Q: What does r²SCAN give for two-layer pseudowollastonite (CaSiO₃) (-1.2% [001] uniaxial strain)?
A: The longest distance from Ca to its first shell of neighbours is 2.659 Å and the mean transverse strain is 0.459 %.